crystal	space group	functional	enthalpy of formation [eV/atom]
K2TaVO6	Fm-3m	DFT-PBE	-2.38